DFT results

vacancy-compensated Sc-doped zinc-blende Zn₀.₆₇Mg₀.₃₃O (Sc on 8.33% and vacancies on 4.17% of cation sites), fully relaxed, single Zn₂₆Mg₁₆Sc₄O₄₈ SQS
functional: r2SCAN+rVV10
remark: the same calculation in HSE06 missed its lab check
calculated energy band gap (counting any defect levels): 1.88 eV

layered hexagonal polymorph of AlN (kept unbuckled) containing 8.33% silicon in its cation sublattice and 8.33% carbon in its anion sublattice, fully relaxed, single Al₄₄Si₄C₄N₄₄ SQS
functional: r2SCAN+rVV10
remark: the same calculation in HSE06 missed its lab check
calculated energy band gap (counting any defect levels): 3.71 eV